DFT results

Formula	System	Functional	Remark	Result
amorphous In-Ga-O with In:Ga = 1:5	Ga atom (bonded to 5 O; 3.74 Å from the defect) at interstitial H (charge -1; as a hydroxyl; nearest metals Ga at 2.6 Å, In at 2.7 Å, Ga at 2.8 Å, Ga at 2.9 Å and Ga at 3.2 Å)	HSE06 on r²SCAN geometries	such values missed their lab check; a learned potential made the glass; metals trap two of the electrons, and in HSE06 such forms are almost never as stable as charge +1; includes a lasting rearrangement of the glass	⁷¹Ga quadrupole coupling constant (C_Q) 16.3 MHz
amorphous In-Ga-Zn oxide (In:Ga:Zn = 1:2:1)	Ga atom (bonded to 4 O; 3.19 Å from the defect) at interstitial H (charge -1; as H on metal; nearest metals Ga at 1.6 Å, Zn at 2.6 Å, Ga at 2.8 Å, Zn at 2.9 Å and In at 3.0 Å)	LAK on r²SCAN geometries	such values missed their lab check; a learned potential made the glass; usually not the lowest form at this charge; includes a lasting rearrangement of the glass	⁷¹Ga quadrupole coupling constant (C_Q) 26.6 MHz
amorphous phase of In-Ga-Zn-O with 2:3:1 cation stoichiometry	Ga atom (neighbours O at 1.84, 1.84 and 1.85 Å; H at 1.62 Å; nearest metal Ga at 3.11 Å; 1.62 Å from the defect) at an O vacancy holding one H (charge +1; as H on metal; the missing O was bonded to 1 In and 2 Ga; nearest metals Ga at 1.8 Å, In at 2.2 Å, Ga at 2.5 Å, Ga at 3.4 Å and Ga at 3.8 Å)	HSE06 on r²SCAN geometries	such values missed their lab check; a learned potential made the glass	⁷¹Ga quadrupole coupling constant (C_Q) 8.6 MHz; asymmetry parameter η of the electric field gradient tensor 0.50
amorphous Ga-Zn oxide (Ga:Zn = 2:1)	Ga atom (bonded to 4 O; to 5 O without the defect; 2.38 Å from the defect) at an O vacancy (charge 0; the missing O was bonded to 2 Ga and 1 Zn; nearest metals Ga at 1.7 Å, Zn at 1.7 Å, Ga at 2.4 Å, Ga at 3.2 Å and Ga at 3.5 Å)	r²SCAN	such values missed their lab check; a learned potential made the glass	⁷¹Ga quadrupole coupling constant (C_Q) -15.2 MHz; asymmetry parameter η of the electric field gradient tensor 0.55
amorphous Ga2O3	Ga atom (bonded to 4 O at 1.78 to 1.96 Å), defect-free, quenched sample 6	HSE06 on r²SCAN geometries	such values missed their lab check; a learned potential made the glass	⁷¹Ga quadrupole coupling constant (C_Q) 34.6 MHz
amorphous Ga-Zn oxide (Ga:Zn = 5:1)	Ga atom (bonded to 4 O at 1.86 to 1.91 Å), defect-free, quenched sample 6	HSE06 on r²SCAN geometries	such values missed their lab check; a learned potential made the glass; the sign means little, as η is near 1	⁷¹Ga quadrupole coupling constant (C_Q) -18.2 MHz
amorphous In-Ga-O with In:Ga = 1:2	Ga atom (bonded to 4 O; 3.92 Å from the defect) at an O vacancy holding one H (charge +1; as H on metal; the missing O was bonded to 1 In and 2 Ga; nearest metals Ga at 1.7 Å, In at 2.2 Å, Ga at 2.4 Å, In at 3.2 Å and Ga at 3.6 Å)	r²SCAN	such values missed their lab check; a learned potential made the glass	⁷¹Ga quadrupole coupling constant (C_Q) 18.4 MHz; asymmetry parameter η of the electric field gradient tensor 0.69
amorphous phase of In-Ga-Zn-O with 1:3:6 cation stoichiometry	Ga atom (bonded to 4 O; 3.42 Å from the defect) at an O vacancy (charge +2; the missing O was bonded to 1 In, 1 Ga and 2 Zn; nearest metals Ga at 2.2 Å, Zn at 2.2 Å, Zn at 2.3 Å, In at 2.5 Å and Zn at 2.9 Å)	HSE06 on r²SCAN geometries	such values missed their lab check; a learned potential made the glass	⁷¹Ga quadrupole coupling constant (C_Q) 10.6 MHz